First-principles data

Q: What does r²SCAN give for Y6CoNi (Pmc21)?
A: The energy of formation is -0.12 eV/atom.

Q: What does r²SCAN+rVV10 give for K2Se5S4 (P1)?
A: The energy of formation is -0.39 eV/atom.

Task: estimate the r²SCAN+rVV10 result for Tl3TmY2S6 (C2/m).
Answer: energy of formation -1.74 eV/atom

Task: estimate the r²SCAN result for BaIn2Sn4 (Cmmm).
Answer: energy of formation -0.23 eV/atom